harmonic transition-state theory on RPBE//rev-vdW-DF2 gives *SiI2N(C(CH3)(NCH3))(CH3) → *Me-amd + *SiI2 on CoSi(100) (Co/Si-term.) (Me-amd: N,N'-dimethylacetamidinate) (remark: further bonds break past the saddle) a log10 k_fwd (s⁻¹) at 200 °C of 12.3, a log10 k_fwd (s⁻¹) at 300 °C of 12.5, a log10 k_fwd (s⁻¹) at 400 °C of 12.6 and a 300 °C reverse rate constant per site at unit coverages, log10(k/s⁻¹) of 1.0.
harmonic transition-state theory on optB88-vdW//rev-vdW-DF2 gives the reaction CH3CH2I* → C2H5* + I* on Ni(111) (remark: the same calculation in rev-vdW-DF2 missed its lab check on barriers; only an estimate, as no saddle converged) a log10 k_fwd (s⁻¹) at 200 °C of 7.6, a log10 k_fwd (s⁻¹) at 300 °C of 8.5, a log10 k_fwd (s⁻¹) at 400 °C of 9.1, a 300 °C reverse rate constant per site at unit coverages, log10(k/s⁻¹) of -0.6 and a log₁₀ of the surface reaction probability per collision from the gas phase at 300 °C of 0.0.
harmonic transition-state theory on optB88-vdW//rev-vdW-DF2 predicts that dissociation of adsorbed CH3CH2CH into adsorbed CH3CH2C and an adsorbed H atom on Si-terminated PtSi(011) (axes b < a < c) (remark: the same calculation in rev-vdW-DF2 missed its lab check on barriers) has a log10 k_fwd (s⁻¹) at 200 °C of -2.4, a log10 k_fwd (s⁻¹) at 300 °C of 0.3 and a log10 k_fwd (s⁻¹) at 400 °C of 2.2.
harmonic transition-state theory on RPBE//rev-vdW-DF2 gives the reaction SiF2I2* → SiF2I* + I* on Si-terminated MnP-type RhSi(011) (axes b < a < c) (remark: the reactant is unbound in this method, so this means little) a log10 k_fwd (s⁻¹) at 200 °C of 10.4, a log10 k_fwd (s⁻¹) at 300 °C of 10.8 and a log10 k_fwd (s⁻¹) at 400 °C of 11.2.
harmonic transition-state theory on rev-vdW-DF2 predicts that the formation of MoF* and NH3* from Mo(NH3)F* on the Mo/N-terminated (001) facet of β-phase Mo2N (remark: this method missed its lab check on barriers) has a log10 k_fwd (s⁻¹) at 200 °C of 9.8, a log10 k_fwd (s⁻¹) at 300 °C of 10.2 and a log10 k_fwd (s⁻¹) at 400 °C of 10.6.
harmonic transition-state theory on RPBE//rev-vdW-DF2 predicts that CH3CH(CH3)NC(CH3)NC(CH3)2O* → CH3CH(CH3)NC(CH3)NC(CH3)CH3* + O* on Cu(111) has a log10 k_fwd (s⁻¹) at 200 °C of 4.0, a log10 k_fwd (s⁻¹) at 300 °C of 5.7, a log10 k_fwd (s⁻¹) at 400 °C of 6.9 and a 300 °C reverse rate constant per site at unit coverages, log10(k/s⁻¹) of 13.1.
harmonic transition-state theory on r²SCAN+rVV10//rev-vdW-DF2 gives the reaction Ti(Cp)* → Ti* + (Cp)* on Al-terminated γ-TiAl(110) (remark: the same calculation in rev-vdW-DF2 missed its lab check on barriers; the energy of spin polarization is rev-vdW-DF2's; the slab's lower magnetic state isn't used) a log10 k_fwd (s⁻¹) at 200 °C of -15.7, a log10 k_fwd (s⁻¹) at 300 °C of -10.7, a log10 k_fwd (s⁻¹) at 400 °C of -7.2 and a 300 °C reverse rate constant per site at unit coverages, log10(k/s⁻¹) of 9.1.
harmonic transition-state theory on optB88-vdW//rev-vdW-DF2 predicts that AlH2* → AlH* + H* on Pt(111) (remark: the same calculation in rev-vdW-DF2 missed its lab check on barriers; a bond is so stretched that an adsorbate may be little more than its pieces) has a log10 k_fwd (s⁻¹) at 200 °C of 12.7, a log10 k_fwd (s⁻¹) at 300 °C of 12.7 and a log10 k_fwd (s⁻¹) at 400 °C of 12.8.
harmonic transition-state theory on optB88-vdW//rev-vdW-DF2 predicts that scission of surface-bound CHCH(C)O into surface-bound CHCHO and a carbon adatom on Ir(211) (remark: the same calculation in rev-vdW-DF2 missed its lab check on barriers) has a log10 k_fwd (s⁻¹) at 200 °C of 8.0, a log10 k_fwd (s⁻¹) at 300 °C of 9.0, a log10 k_fwd (s⁻¹) at 400 °C of 9.6 and a 300 °C reverse rate constant per site at unit coverages, log10(k/s⁻¹) of 1.1.
harmonic transition-state theory on RPBE//rev-vdW-DF2 predicts that splitting of chemisorbed COH into adsorbed CO and a hydrogen adatom on Al-terminated θ-CuAl2(001) has a log10 k_fwd (s⁻¹) at 200 °C of 1.2, a log10 k_fwd (s⁻¹) at 300 °C of 3.1, a log10 k_fwd (s⁻¹) at 400 °C of 4.5 and a 300 °C reverse rate constant per site at unit coverages, log10(k/s⁻¹) of 2.8.
harmonic transition-state theory on rev-vdW-DF2 predicts that the loss of one Cl atom from adsorbed AlCl3 to the Al/Ni-terminated NiAl(110) surface, leaving AlCl2* and Cl* (remark: this method missed its lab check on barriers) has a log10 k_fwd (s⁻¹) at 200 °C of 9.1, a log10 k_fwd (s⁻¹) at 300 °C of 9.7, a log10 k_fwd (s⁻¹) at 400 °C of 10.2, a 300 °C reverse rate constant per site at unit coverages, log10(k/s⁻¹) of 11.5 and a log₁₀ of the surface reaction probability per collision from the gas phase at 300 °C of 0.0.
harmonic transition-state theory on rev-vdW-DF2 gives SiH2F2(ads) → SiHF2(ads) + H(ads) on Si-terminated C54-phase TiSi2(111) (remark: this method missed its lab check on barriers; the path may rise further; only an estimate, as no saddle converged) a log10 k_fwd (s⁻¹) at 200 °C of 11.4, a log10 k_fwd (s⁻¹) at 300 °C of 11.6, a log10 k_fwd (s⁻¹) at 400 °C of 11.7, a 300 °C reverse rate constant per site at unit coverages, log10(k/s⁻¹) of 9.1 and a log₁₀ of the surface reaction probability per collision from the gas phase at 300 °C of -1.1.
harmonic transition-state theory on r²SCAN+rVV10//rev-vdW-DF2 predicts that the surface step NbI2* + H* ⟶ NbI* + HI* on NbSi2(10-12) terminated by Si (remark: the same calculation in rev-vdW-DF2 missed its lab check on barriers; the surface itself rearranges; a lower path, on which other bonds change too, may exist) has a log10 k_fwd (s⁻¹ per site, unit coverages) at 200 °C of -14.0, a log10 k_fwd (s⁻¹ per site, unit coverages) at 300 °C of -9.1, a log10 k_fwd (s⁻¹ per site, unit coverages) at 400 °C of -5.7 and a 300 °C reverse rate constant per site at unit coverages, log10(k/s⁻¹) of 7.0.
harmonic transition-state theory on r²SCAN+rVV10//rev-vdW-DF2 predicts that the reaction SiBr2CH3* → CH3* + SiBr2* on Si-terminated tetragonal WSi2(112) (remark: the same calculation in rev-vdW-DF2 missed its lab check on barriers; only an estimate, as no saddle converged) has a log10 k_fwd (s⁻¹) at 200 °C of 1.5, a log10 k_fwd (s⁻¹) at 300 °C of 3.4, a log10 k_fwd (s⁻¹) at 400 °C of 4.7 and a 300 °C reverse rate constant per site at unit coverages, log10(k/s⁻¹) of 0.3.
harmonic transition-state theory on RPBE//rev-vdW-DF2 gives CH3CH(CH3)CHC(CH3)CH3* → CH3C(CH3)CHC(CH3)CH3* + H* on Ru(10-11) (remark: the reactant is unbound in this method, so this means little) a log10 k_fwd (s⁻¹) at 200 °C of 9.4, a log10 k_fwd (s⁻¹) at 300 °C of 10.0 and a log10 k_fwd (s⁻¹) at 400 °C of 10.4.
harmonic transition-state theory on RPBE//rev-vdW-DF2 gives bond scission in HCOOH* to give HCO* and OH* on Rh(111) with a pre-existing CO adlayer of density 6.0 nm⁻² (cell cross-section 1.01 nm^2) (remark: the barrier may be too high, as the path starts above the reactants' lowest state) a log10 k_fwd (s⁻¹) at 200 °C of 1.0, a log10 k_fwd (s⁻¹) at 300 °C of 2.9, a log10 k_fwd (s⁻¹) at 400 °C of 4.2 and a 300 °C reverse rate constant per site at unit coverages, log10(k/s⁻¹) of 8.6.
harmonic transition-state theory on rev-vdW-DF2 predicts that CH3NH2* → CH2NH2* + H* on Mo(111) (remark: this method missed its lab check on barriers) has a log10 k_fwd (s⁻¹) at 200 °C of 6.1, a log10 k_fwd (s⁻¹) at 300 °C of 7.2, a log10 k_fwd (s⁻¹) at 400 °C of 8.0, a 300 °C reverse rate constant per site at unit coverages, log10(k/s⁻¹) of 4.3 and a log₁₀ of the surface reaction probability per collision from the gas phase at 300 °C of 0.0.
harmonic transition-state theory on rev-vdW-DF2 gives the reaction CH3N(C)CH2CHNC* → CH3N(C)CH2CH* + CN* on Al/Co-terminated CoAl(110) (remark: this method missed its lab check on barriers) a log10 k_fwd (s⁻¹) at 200 °C of 4.4, a log10 k_fwd (s⁻¹) at 300 °C of 5.9 and a log10 k_fwd (s⁻¹) at 400 °C of 7.0.
harmonic transition-state theory on r²SCAN+rVV10//rev-vdW-DF2 predicts that the reaction Hf(CH3NCH2)(N(CH3)2)* → Hf(N(CH3)2)* + CH3NCH2* on Si-terminated HfSi(210) (axes b < c < a) (remark: the same calculation in rev-vdW-DF2 missed its lab check on barriers) has a log10 k_fwd (s⁻¹) at 200 °C of -6.2, a log10 k_fwd (s⁻¹) at 300 °C of -2.7, a log10 k_fwd (s⁻¹) at 400 °C of -0.2 and a 300 °C reverse rate constant per site at unit coverages, log10(k/s⁻¹) of 10.2.
harmonic transition-state theory on rev-vdW-DF2 predicts that the loss of the acac ligand from Al(acac)I2* yielding AlI2* + acac* on the Al/Ir termination of IrAl(110) (acac: acetylacetonate) (remark: this method missed its lab check on barriers; the barrier may be far too high, as the path may not begin at the reactant's lowest pose; DFT didn't follow the whole path) has a log10 k_fwd (s⁻¹) at 200 °C of 2.6, a log10 k_fwd (s⁻¹) at 300 °C of 4.4, a log10 k_fwd (s⁻¹) at 400 °C of 5.7, a 300 °C reverse rate constant per site at unit coverages, log10(k/s⁻¹) of 9.8 and a log₁₀ of the surface reaction probability per collision from the gas phase at 300 °C of 0.0.
harmonic transition-state theory on r²SCAN+rVV10//rev-vdW-DF2 predicts that Cl atom transfer from adsorbed AlHCl2 to the Al-terminated Al3Ta(110) surface, leaving AlHCl* (remark: the same calculation in rev-vdW-DF2 missed its lab check on barriers) has a log10 k_fwd (s⁻¹) at 200 °C of 6.5, a log10 k_fwd (s⁻¹) at 300 °C of 7.6, a log10 k_fwd (s⁻¹) at 400 °C of 8.4, a 300 °C reverse rate constant per site at unit coverages, log10(k/s⁻¹) of 12.7 and a log₁₀ of the surface reaction probability per collision from the gas phase at 300 °C of 0.0.
harmonic transition-state theory on optB88-vdW//rev-vdW-DF2 gives the AlH(CH3)2Cl* + RhCl2* → Al(CH3)2Cl* + RhHCl2* step on the (110) surface of RhAl with mixed Al/Rh termination (remark: the same calculation in rev-vdW-DF2 missed its lab check on barriers; a bond is so stretched that an adsorbate may be little more than its pieces; close to its periodic image, so may depend on the cell's size; only an estimate, as no saddle converged; further bonds break past the saddle) a log10 k_fwd (s⁻¹ per site, unit coverages) at 200 °C of 5.6, a log10 k_fwd (s⁻¹ per site, unit coverages) at 300 °C of 6.9 and a log10 k_fwd (s⁻¹ per site, unit coverages) at 400 °C of 7.8.
harmonic transition-state theory on RPBE//rev-vdW-DF2 predicts that the reaction COOH* → CO2* + H* on Ni/Si-terminated NiSi(111) has a log10 k_fwd (s⁻¹) at 200 °C of 6.5, a log10 k_fwd (s⁻¹) at 300 °C of 7.6, a log10 k_fwd (s⁻¹) at 400 °C of 8.4 and a 300 °C reverse rate constant per site at unit coverages, log10(k/s⁻¹) of 0.8.
harmonic transition-state theory on r²SCAN+rVV10//rev-vdW-DF2 predicts that H atom transfer from adsorbed TiHBr3 to the Al-terminated Al3Ti(110) surface, leaving TiBr3* (remark: the same calculation in rev-vdW-DF2 missed its lab check on barriers; may include the slab's own magnetism) has a log10 k_fwd (s⁻¹) at 200 °C of 6.9, a log10 k_fwd (s⁻¹) at 300 °C of 8.1 and a log10 k_fwd (s⁻¹) at 400 °C of 8.9.